DFT results

Q: What does HSE06 give for zinc telluride (ZnTe) (under +3.38% shear between [110] and [001])?
A: The average nearest-neighbour interatomic distance is 2.646 Å, the shortest Te–X distance (X in the first shell) is 2.646 Å and the longest center-to-vertex distance in the Te coordination polyhedron is 2.677 Å.

Q: What does r2SCAN give for CrZr2HfC4 [No. 1] (P1-type ordering)?
A: The calculated band gap is 0.0 eV.

Q: What does PBEsol+DMFT give for PdNbSi [No. 62] (+2% uniaxial deformation along [100], cell otherwise fixed)?
A: The maximum dynamically screened moment of a d shell in the paramagnetic state is 0.129 μB, the max. instantaneous d moment is 1.743 μB and the m*/m_band is 1.102.

Task: estimate the r2SCAN result for AgCuSc2O4 [No. 12] (under 4.5 GPa pressure).
Answer: electron band mass 0.68 m_e

Q: What does r2SCAN give for Pd2CuSn [Fm-3m]?
A: The DOS near E_F (about ±0.2 eV) is 0.371 states/eV per atom and the average Fermi velocity is 9.533 10⁵ m/s.

Task: estimate the LDA result for LiVIrAl [F-43m].
Answer: heat of formation -0.6 eV per atom

Q: What does r2SCAN+D3(BJ) give for AlGa2N2Sb [No. 186] (under 0.5 GPa pressure)?
A: The volumetric change is -0.885 %.

Q: What does PBEsol+DMFT give for AgNbHf [No. 107]?
A: The maximum dynamically screened moment of a d shell in the paramagnetic state is 0.100 μB, the max. instantaneous d moment is 1.761 μB and the m*/m_band is 1.053.

Q: What does PBEsol give for Ni3Pt2CoFe2 [No. 47] (-2.25% uniaxial deformation along [100], cell otherwise fixed)?
A: The total magnetic moment per atom is 1.3 Bohr magnetons per atom.

Q: What does PBEsol give for Pb4Zr3O10 [I4/mmm]?
A: The harmonic mean of the directional hole effective masses is 0.579 m_e.

Task: estimate the PBEsol result for V11Mn [Immm].
Answer: elastic Debye temperature θ_D 358.2 K

Task: estimate the HSE06 result for Ta2Si2CGe3 [Cmm2] (remark: doubtful: it includes the strain energy of another functional's geometry).
Answer: heat of formation 0.3 eV per atom